1. Ca₂Ir₃NiGe₄ in C222, indium substituting for germanium (site 1 of 3), 1 in 12: DFT-r2SCAN density of states within about 0.4 eV of the Fermi level 0.524 states/eV per atom
2. Zr₂PtAu₃ in P4mm, molybdenum substituting for zirconium (next to 6 Au and 4 Pt), 1 in 8: r²SCAN+rVV10 density of states within about 0.4 eV of the Fermi level 0.408 states/eV per atom, spin polarisation near the Fermi level 17.08 %, net spin moment of the cell 1.943 μB, largest spin moment on one atom 1.145 μB
3. tungsten digermanide in I4/mmm, tin substituting for tungsten, 1 in 9: r²SCAN+SOC density of states within about 0.4 eV of the Fermi level 0.291 states/eV per atom
4. Ti2TaW2N5 in P3m1, neutral W-on-Ti antisite (site 2 of 2), 40-atom cell: DFT-PBEsol density of states within about 0.4 eV of the Fermi level 0.383 states/eV per atom
5. Si2C in I-4m2, neutral Si vacancy (next to 4 C), 54-atom cell: DFT-HSE06 density of states within about 0.4 eV of the Fermi level 0.135 states/eV per atom
6. C15 TiCo₂: rSCAN density of states within about 0.4 eV of the Fermi level 1.321 states/eV per atom
7. NiZnAl₄ in I4₁/amd: BEEF-vdW density of states within about 0.4 eV of the Fermi level 0.303 states/eV per atom
8. Ba₂Pt₃Zn₆ in P31m, neutral zinc self-interstitial, 33-atom cell: DFT-HSE06 density of states within about 0.4 eV of the Fermi level 0.324 states/eV per atom
9. PdAu₇ in Fm-3m, neutral palladium self-interstitial, 32-atom cell: DFT-HSE06 density of states within about 0.4 eV of the Fermi level 0.232 states/eV per atom
10. TiNbMo14 in Cmmm, neutral Nb-on-Mo antisite (site 1 of 6), 32-atom cell: DFT-r2SCAN density of states within about 0.4 eV of the Fermi level 0.521 states/eV per atom
11. LaYCo₂ in Amm2, neutral cobalt self-interstitial, 28-atom cell: DFT-PBEsol density of states within about 0.4 eV of the Fermi level 1.167 states/eV per atom, spin polarisation near the Fermi level -10.73 %, net spin moment of the cell 2.23 μB, largest spin moment on one atom 0.615 μB
12. Zr3Ta2Ge3 in P63/mcm, neutral Ta vacancy, 32-atom cell: optB88-vdW density of states within about 0.4 eV of the Fermi level 0.571 states/eV per atom
13. Al₁₂Co₂Ni in C2/m: DFT-r2SCAN density of states within about 0.4 eV of the Fermi level 0.371 states/eV per atom
14. Ba2MgGa7 in P-4m2, La substituting for Ba, 10% La: DFT-HSE06 density of states within about 0.4 eV of the Fermi level 0.234 states/eV per atom
15. ScHf₃Zn₈ in P3m1, neutral interstitial carbon atom, 36-atom cell: r²SCAN+SOC density of states within about 0.4 eV of the Fermi level 0.681 states/eV per atom
16. Ti₂CoIn in P-1: DFT-r2SCAN density of states within about 0.4 eV of the Fermi level 0.799 states/eV per atom
17. Pd4CdGa in P1: DFT-HSE06 density of states within about 0.4 eV of the Fermi level 0.237 states/eV per atom, energy of mixing from Pd2Cd and Pd2Ga in the C2/m structure 6.004 meV/atom
18. FePtCu₂ in I-4m2, silver substituting for platinum, 1 in 8: vdW-DF-C09 density of states within about 0.4 eV of the Fermi level 0.729 states/eV per atom, spin polarisation near the Fermi level -59.57 %, net spin moment of the cell 26.55 μB, largest spin moment on one atom 2.994 μB
19. Pd2CuSn in P4/mmm: DFT-PBEsol density of states within about 0.4 eV of the Fermi level 0.473 states/eV per atom
20. Ca₂PdCuP₂ in P-6m2, zirconium substituting for calcium, 1 in 18: DFT-PBEsol (remark: doubtful) density of states within about 0.4 eV of the Fermi level 0.277 states/eV per atom
21. Nb2WMo in P4/mmm, neutral Mo-on-Nb antisite, 32-atom cell: DFT-r2SCAN density of states within about 0.4 eV of the Fermi level 0.622 states/eV per atom
22. La₅PSe₄ in I4/mmm, neutral phosphorus self-interstitial, 30-atom cell: DFT (LDA) density of states within about 0.4 eV of the Fermi level 0.362 states/eV per atom
23. Sn₄GeSi₉ in Cm: DFT-PBEsol density of states within about 0.4 eV of the Fermi level 0.182 states/eV per atom
24. Hf₃Rh₄In in R-3m: r²SCAN+rVV10 density of states within about 0.4 eV of the Fermi level 0.654 states/eV per atom